Simulation summary

compound & symmetry & system & theory & remark & result \\
\hline
GdZnInSe$_3$ & Cmcm & - & r2SCAN+rVV10 & - & Curie-Weiss temperature θ$_{CW}$ -9.0 K \\
Ca$_2$Ni$_3$IrGe$_4$ & P$\bar{4}$m2 & - & r²SCAN & - & V$_{zz}$(Ir) -0.58 ×10²¹ V/m²; (V$_{xx}$ − V$_{yy}$)/V$_{zz}$ at the Ir site 0.00 \\
IrSbTe & Pca2$_1$ & 193Ir Mössbauer spectroscopy & r²SCAN & - & Mössbauer quadrupole splitting of iridium -1.31 mm/s; V$_{zz}$(Ir) -8.49 ×10²¹ V/m²; (V$_{xx}$ − V$_{yy}$)/V$_{zz}$ at the Ir site 0.11 \\
Mn$_3$Co & P4/mmm & - & r2SCAN+SOC & - & MCA constant -0.67 MJ/m³; E$_{MAE}$ -0.054 meV per magnetic atom \\
MoO(SO4) & P-1 & - & r2SCAN+U shifted to the HSE06 gap & - & direct optical absorption coefficient α at λ = 589 nm 29 per μm \\
La$_2$Pd$_4$Pt$_2$Si & I4/mmm & - & r²SCAN & - & V$_{zz}$(Pt) -18.3 ×10²¹ V/m²; (V$_{xx}$ − V$_{yy}$)/V$_{zz}$ at the Pt site 0.00 \\
IrPt$_3$Zn$_4$ & P4/mmm & - & r²SCAN & - & V$_{zz}$(Ir) 11.6 ×10²¹ V/m²; (V$_{xx}$ − V$_{yy}$)/V$_{zz}$ at the Ir site 0.00; Ir NQCC (absolute value) 230 MHz; highest Ir NQR frequency 115 MHz \\
orthorhombic perovskite-type lanthanum gallate (010) covered by niobium(110) & - & - & r2SCAN+rVV10 & the interface didn't stay intact; this method failed its lab check & work of separation W$_{sep}$ 2.74 J/m^2; W$_{ad}$ (capped at 2γ_metal) 2.74 J/m^2; Young's contact angle 84 deg \\
lithium hydroxide (001) on a copper tantalum sulfide (100) substrate & - & - & r2SCAN+rVV10 & - & work of separation W$_{sep}$ 0.32 J/m^2; interface dipole -2.84 eV \\
tungsten disilicide (001) on a CuRhO$_2$(10$\bar{1}$4) substrate & - & - & r2SCAN+rVV10 & this method failed a lab check: work of separation & work of separation W$_{sep}$ 2.79 J/m^2 \\
La$_5$Ir$_2$Pt & Cmcm & 193Ir Mössbauer spectroscopy & r²SCAN & - & Mössbauer quadrupole splitting of iridium -1.34 mm/s; V$_{zz}$(Ir) -8.55 ×10²¹ V/m²; (V$_{xx}$ − V$_{yy}$)/V$_{zz}$ at the Ir site 0.33 \\
niobium arsenide (001) on a zirconium germanate (001) substrate & - & - & r2SCAN+rVV10 & this method failed a lab check: work of separation & work of separation W$_{sep}$ 0.94 J/m^2 \\
ZnIn$_2$SnP$_4$ & I$\bar{4}$2m & indium vacancy & HSE06 & - & (3+/1+) level relative to the valence band maximum 0.05 eV; (3+/1+) level's depth below the conduction band minimum 1.41 eV; (1+/0) level relative to the valence band maximum 1.16 eV; (1+/0) level's depth below the conduction band minimum 0.29 eV \\
MgGa$_2$SnAs$_4$ & I$\bar{4}$2m & - & r2SCAN+rVV10 & - & rms displacement of Mg along c at 298 K 0.110 angstrom; rms thermal displacement of Mg atoms normal to the c axis at 298 K 0.112 angstrom; rms displacement of Ga along c at 298 K 0.102 angstrom; rms thermal displacement of Ga atoms normal to the c axis at 298 K 0.101 angstrom; rms displacement of Sn along c at 298 K 0.090 angstrom; rms thermal displacement of Sn atoms normal to the c axis at 298 K 0.100 angstrom \\
Ag$_2$Hf(PO$_4$)$_2$ & P$\bar{3}$ & p-type conduction & r2SCAN+SOC & The holes are so heavy that they may hop rather than move in bands, which the calculation assumes & maximum power factor per unit relaxation time (PF/τ) at 300 K 13 ×10¹⁰ W/(m K² s); maximum power factor per unit relaxation time (PF/τ) at 600 K 11 ×10¹⁰ W/(m K² s); maximum power factor per unit relaxation time (PF/τ) at 900 K 8.6 ×10¹⁰ W/(m K² s) \\
Ag$_3$Au$_4$Ge & I4/mmm & - & r²SCAN & - & V$_{zz}$(Au) -6.16 ×10²¹ V/m²; (V$_{xx}$ − V$_{yy}$)/V$_{zz}$ at the Au site 0.93; Au NQCC (absolute value) 81.4 MHz; highest Au NQR frequency 46.2 MHz \\
NaLiIrCl6 & No. 163 & - & r²SCAN & - & Curie transition temperature 56 K; mean-field estimate of the ordering temperature 74 K; Curie-Weiss temperature θ$_{CW}$ 74 K; energy width of the spin-wave spectrum 55 meV; spin-wave stiffness 223 meV Å²; exchange stiffness constant A$_{ex}$ 0.44 pJ/m \\
Hf$_2$RuPdBi$_2$ & I$\bar{4}$2d & hafnium vacancy & HSE06 & further charges may be stable & (1-/2-) level relative to the valence band maximum 0.07 eV; (1-/2-) level's depth below the conduction band minimum 0.48 eV; (2-/3-) level relative to the valence band maximum 0.38 eV; (2-/3-) level's depth below the conduction band minimum 0.17 eV; (3-/4-) level relative to the valence band maximum 0.42 eV; (3-/4-) level's depth below the conduction band minimum 0.13 eV \\
BaSrCaFeO6 & F-43m & - & r²SCAN & - & Curie transition temperature 156 K; mean-field estimate of the ordering temperature 177 K; Curie-Weiss temperature θ$_{CW}$ 177 K; spin-wave stiffness 207 meV Å²; exchange stiffness constant A$_{ex}$ 2.5 pJ/m \\
P63/mmc Zr(0001) on Cc Ga2S3(010) & - & - & r2SCAN+rVV10 & this method failed a lab check: work of separation & work of separation W$_{sep}$ 2.63 J/m^2 \\
KAlP$_4$O$_{12}$ & C2/m & 300 K & r²SCAN & - & lattice heat conductivity 2.1 W m-1 K-1; monoisotopic lattice thermal conductivity 2.1 W m-1 K-1; lattice contribution to the thermal conductivity with 100 nm grains 1.9 W m-1 K-1; lattice component of thermal diffusivity 1.2 mm²/s; anharmonic phonon line width in % of frequency (heat-capacity-weighted average) 2.1 \\
Ca$_7$NbSi$_4$O$_{17}$F & Pc & oxygen antisite on the fluorine site, in the growth limit that most favours this defect & r2SCAN with HSE06 band edges & - & formation energy with the Fermi level at midgap 0.16 eV \\
NiAuSn$_2$ & P$\bar{3}$m1 & - & r²SCAN & - & Au NQCC (absolute value) 315 MHz; highest Au NQR frequency 157 MHz \\
RbPdH$_2$F$_8$ & P$\bar{1}$ & - & r2SCAN shifted to the HSE06 gap & - & direct optical absorption coefficient α at λ = 589 nm 19 per μm \\